First-principles data

silicon on the carbon site near the interface of nitrided SiO<sub>2</sub> on 4H-SiC(11-20), 2.1 Å into the 4H-SiC from interface 2, at a site bonded to 4 Si / r2SCAN (remark: one site in one model; shallow levels aren't counted) / stable charge across the gap of 4H-SiC 0.00 e